Crystal, Space group, System, lab value, Functional, Electron affinity [eV]
baryte-type MnCsO4, -, "(001) facet, 7.9 Å film", -, r2SCAN+rVV10, 5.00
beryllium zinc sulfide (BeZnS2), Pna21, "(100) facet, 15.5 Å film", -, SCAN+rVV10, 2.86
SnTeS4, C2/m, "sheet, 1 layer", -, DFT-LDA, 5.32
ReSeTe, -, nanosheet, -, DFT (PBEsol), 3.81
OsCs2O2Cl4, I4/mmm, "(100) facet, 14.4 Å film", -, HSE06 hybrid DFT, 3.75
Al2SiTe, I-42d, "(110) facet, 14.7 Å film", -, optB88-vdW, 4.38
magnesium zinc oxide (Mg2ZnO3), Cmmm, "(010) facet, 19.1 Å film", -, N12-SX, 1.84
M-type TaGdO4, C2/c, "(010) facet, 16.5 Å film", -, DFT (PBEsol), 4.48
hafnium oxide (HfO2), Pbcn, "(010) facet, 11.4 Å film", HfO2 (phase not stated): electron affinity = 2.7 eV, r2SCAN meta-GGA, 2.54
potassium lithium sulfide (KLiS), P63/mmc, "(11-20) facet, 10.4 Å film", -, DFT (PBEsol), 1.92
Hf2ZrS4Se2, -, sheet, -, HISS, 4.94
Y2NiF8, C2/m, "(110) surface, 5.5 Å film", -, SOGGA, 4.21
Cs2MoOCl5, I4mm, "(100) surface, 14.3 Å film", -, r2SCAN+D3(BJ), 4.45
CuSnSbSe3, P21/m, "(010) surface, 8.0 Å film", -, r2SCAN meta-GGA, 4.36
Pb3SSe2, C2/c, "(010) surface, 19.2 Å film", -, SCAN+rVV10, 4.20
ZnMg2S2Se, Cmc21, "(110) facet, 18.0 Å film", -, r2SCAN meta-GGA, 3.15